Q: What does r2SCAN+U give for Mg32PtV7O40 (magnesium platinum vanadium oxide) [P2/m]?
A: The density is 4.27 g/cm³ and the energy above competing phases is 88 meV/atom.